Calculated properties

Pca2₁ HfO$_2$ with 6.25% Ti on the cation sites, polar-phase (111) in-plane lattice, ε$_∥$ = -2%, this phase in its lowest-energy epitaxial orientation, single quasirandom Hf$_{30}$Ti$_2$O$_{64}$ supercell by r2SCAN+rVV10 → Bader charge of Ti (average) 2.36 e, Bader charge of Hf (average) 2.73 e, Bader charge of O (average) -1.35 e